| Compound | System | Method | Remark | Isotropic ¹⁴N hyperfine coupling a [MHz] | Axial ¹⁴N hyperfine coupling b (A∥ = a + 2b) [MHz] |
|---|---|---|---|---|---|
| AlN | pair made of a substitutional germanium impurity at the aluminum site and a substitutional beryllium impurity at the aluminum site, charge -1, spin 1/2, about Cs symmetry, nucleus: N with 3 Al at 1.86 to 1.89 Å and 1 Ge at 2.00 Å, 2.0 Å from the atom with the most spin, mean of 2 alike | r2SCAN on HSE06 geometries | this charge is never the stable one; in a test radical the isotropic part was over 25% off the all-electron value | 81.8 | 6.18 |